Calculated properties

Compound  Space group  Case  Method  Remark  Result
theta-Al$_{2}$O$_{3}$  -  N–N defect pair (N$_{O}$–N$_{O}$), charge -1, spin 1/2, on the O site with 3 Al at a mean 1.79 Å and the O site with 3 Al at a mean 1.79 Å, about C2h symmetry, nucleus: O with 3 Al at 1.78 to 1.87 Å, 2.92 Å from the atom with the most spin, mean of 4 alike  DD-PBE0 on HSE06 geometries  this charge is never the stable one  ¹⁷O isotropic hyperfine coupling constant -2.05 MHz; axial component of the ¹⁷O hyperfine tensor, (A∥ − A$_{iso}$)/2 -1.10 MHz; nuclear quadrupole coupling constant of ¹⁷O 3.00 MHz; Voronoi atomic spin population ρ 0.005 electrons
β-Ga2O3  C2/m  Se on O's site, charge +3, spin 1/2, on the O site with 3 Ga at a mean 1.91 Å, about C1 symmetry, nucleus: O with 1 Se at 1.78 Å and 2 Ga at 1.96 to 2.21 Å, 1.78 Å from the atom with the most spin  r2SCAN on HSE06 geometries  this charge is never the stable one; in a test radical the isotropic part was over 25% off the all-electron value  ¹⁷O isotropic hyperfine coupling constant -15.1 MHz; axial component of the ¹⁷O hyperfine tensor, (A∥ − A$_{iso}$)/2 -15.0 MHz